DFT results

PET-OMat-S (machine-learned potential) gives Co3PdPt2 (Amm2, no. 38) a mean atomic volume of 13.4 A^3/atom. r2SCAN+D3(BJ) predicts that C7H8N2O2 (Cc, no. 9) has a ΔEf of -0.18 eV per atom. GGA-PBEsol gives Au6In5Bi (R32, no. 155) ([1-100] axis strained by +4.5%, remaining dimensions unchanged) an electronic density of states near the Fermi level (within about 0.4 eV) of 0.393 states/eV per atom, a strain energy of 14.10 meV per atom and an axial stress under uniaxial loading (tensile positive) of 4.361 GPa. GGA-PBEsol predicts that LuPt2Al2 (P4/nmm, no. 129) (+2% strain applied along the [110] axis) has an electronic density of states near the Fermi level (within about 0.2 eV) of 0.480 states/eV per atom, a strain energy of 3.147 meV per atom and an axial stress under uniaxial loading (tensile positive) of 2.484 GPa. GGA-PBEsol gives a 2D sheet of NbS2 (uniaxial ΔL/L0 = +1% along the in-plane direction orthogonal to a shortest lattice vector) a lowest optical phonon frequency at Γ (imaginary shown as negative) of 227.9 cm⁻¹. mBEEF gives CrAu3 (I4/mmm, no. 139) a ΔEf of -0.16 eV per atom. r²SCAN gives Au2GeSe3 (Cc, no. 9) a ΔEf of -0.14 eV per atom. rMS-RPBEl predicts that Ir12Co2Ni (I4/m, no. 87) ((001)-plane biaxial strain: -0.8%) has a magnetization M of 0.31 Bohr magnetons per atom. v2-sregTM predicts that MgMnSn (P4/nmm, no. 129) (↑↓↑↓ spin stacking of (110) planes) has an electronic density of states near the Fermi level (within about 0.4 eV) of 0.663 states/eV per atom and a maximum local spin moment of 3.295 μ_B. r²SCAN predicts that TaTi5O12 (C2/m, no. 12) has a cell parameter a of 8.856 Å, a unit-cell parameter b of 6.585 Å, a c of 7.196 Å, a calculated density of 5.271 g cm⁻³, an average nearest-neighbor distance ⟨dNN⟩ of 1.951 Å and an interaxial angle β in the conventional cell of 113.2 °. r²SCAN gives CoPt5Cu4 (P4/mmm, no. 123) a bulk modulus B of 214 GPa. r²SCAN gives RbNiO6I (P312) (at 3 GPa) a 50th-percentile optical transition energy of 4.425 eV. SCAN+rVV10 gives InAlPBi (P3m1, no. 156) an electronic density of states near the Fermi level (within about 0.2 eV) of 0.221 states/eV per atom and an average vF of 3.607 10⁵ m/s. MS2 gives SrCuSF (P4/nmm, no. 129) (-3.6% strain applied along the [001] axis) a hole eff. mass (directional harmonic avg.) of 1.046 m_e, a 50th-percentile optical transition energy of 6.635 eV, a strain energy of 5.568 meV per atom and an axial stress under uniaxial loading (tensile positive) of -2.784 GPa. LDA gives Cr2As (Fm-3m) (remark: not the ground state) a computed E_gap of 0.00 eV. GGA-PBEsol gives In5Ga2AlN8 (P3m1, no. 156) (+2.25% [1-100]/[11-20] shear strain) a strain energy of 1.436 meV per atom and a shear stress component of 1.487 GPa. PET-OMat-S (machine-learned potential) gives Ba2FeTaO6 (P4/mmm, no. 123) (ordered P4/mmm structure with 67% unlike-atom pairs) (remark: not the ground state) a C44 of 101.2 GPa, a max. Γ phonon freq. (computed cell) of 794.9 cm⁻¹, a configurational energy relative to the ordered P4/mmm structure containing 33% unlike pairs of -12.84 meV per atom, a polycrystalline Poisson's ratio ν (Hill average) of 0.252, a longitudinal acoustic velocity (polycrystalline average) of 5.923 km s⁻¹ and a vt (polycrystal) of 3.413 km s⁻¹. LDA predicts that IrNi4 (I4/mmm, no. 139) (remark: doubtful) has a spin-orbit-induced magnetic anisotropy energy (positive for an easy axis) of 0.066 meV per atom and a MCA energy density (+ easy axis, − easy plane) of 0.974 MJ/m³. GGA-PBEsol gives Rb2GeBr2I2 (I4/mmm, no. 139) ((001)-plane biaxial strain: -2%) a CBM effective mass of 0.14 m_e. WC predicts that AlGaS2Te (Cc) (remark: doubtful: it includes the strain energy of another functional's geometry) has an energy per atom referenced to the Pmm2 atomic arrangement of 0.019 meV per atom. r2SCAN+SOC predicts that Cu2FeAl (Fm-3m) (remark: not the ground state) has an electronic density of states near the Fermi level (within about 0.2 eV) of 0.680 states/eV per atom, a maximum local spin moment of 2.958 μ_B and a magnitude of the largest atomic orbital magnetic moment of 0.060 μ_B. HSE predicts that In2SSe2 (Immm, no. 71) (with the lattice vectors of Sc2SSe2) has a computed E_gap of 0.51 eV. GGA-PBEsol gives Nb2GaC MAX phase an electronic density of states near the Fermi level (within about 0.2 eV) of 0.427 states/eV per atom. r²SCAN gives Mg2CdZnS4 (P3m1, no. 156) (ordered P3m1 structure with 10% unlike-atom pairs) a ΔEf of -1.26 eV per atom.